DFT results

| Compound | Space group | Case | Theory | Density [g/cm³] | Cohesive energy [eV/atom] | States at Fermi level [per eV per atom] |
|---|---|---|---|---|---|---|
| Sr7LaTi8O24 | Pm-3m | no spin | DFT (r2SCAN) | 5.27 | 6.52 | 0.182 |